Computed values

In the lab, Mn3Ga (tetragonal DO22, I4/mmm) at ambient pressure shows a band gap of 0 eV (a metal, no gap). With PBEsol+DMFT, we obtain for cubic Mn3Ga [Fm-3m] (at 6 GPa) a theoretical band gap E_g of 0.00 eV.
With HSE06, we obtain for GeTi₂C₂Sn [I4̄m2] (remark: doubtful) a theoretical band gap E_g of 0.22 eV.
Calculations on W3ZrS6Te2 [Imm2] (+2% uniaxial strain along [001], other dimensions held) with HSE06+D3(BJ) yield a theoretical band gap E_g of 0.00 eV.
With HSE06, we obtain for AlAgGeO₄ [I4̄] (I-4 order with 33% unlike pairs) a theoretical band gap E_g of 2.43 eV.
Calculations on the Na-Sr-Hg-Bi compound NaSrHgBi [F4̄3m] (-4.5% biaxial strain in the (001) plane) with LDA (remark: doubtful: the gap is so narrow that the bands may be crossed or inverted) yield a theoretical band gap E_g of 0.11 eV.
With HSE06, we obtain for MgHg₃S₄ (magnesium mercury sulfide) [R3m] (+1.6% biaxial strain in the (0001) plane) a theoretical band gap E_g of 0.91 eV.
Experiment gives UMn2 (MgCu2 type, Fd-3m) a band gap of 0 eV (metallic, no gap). With HSEsol, we obtain for UMn2 [Imma] a theoretical band gap E_g of 0.00 eV.
With rSCAN, we obtain for SnPb2STe2 [P-3m1] a theoretical band gap E_g of 0.49 eV.
Calculations on the Co-Pd-In compound CoPd₄In₃ [P2/m] (+1.6% biaxial strain in the (001) plane) with HSE12 yield a theoretical band gap E_g of 0.00 eV.
With r2SCAN+D3(BJ), we obtain for C₁₂H₁₂N₂Te₂ [P1̄] (at 3 GPa) a theoretical band gap E_g of 1.33 eV.
With r²SCAN, we obtain for the Mo-W-Al compound Mo₂WAl [P4/mmm] a theoretical band gap E_g of 0.00 eV.
With HSE06+D3(BJ), we obtain for Ti₂SiPTe₂ [P4̄m2] a theoretical band gap E_g of 0.00 eV.